| compound | case | method | remark | electron energy at the peak of the ionisation cross section [eV] |
|---|---|---|---|---|
| gaseous GeMeEt | name: ethyl(methyl)germanium | binary-encounter-Bethe (BEB) theory on G0W0 levels//ωB97X-D3(BJ) | not checked against measurements | 64 |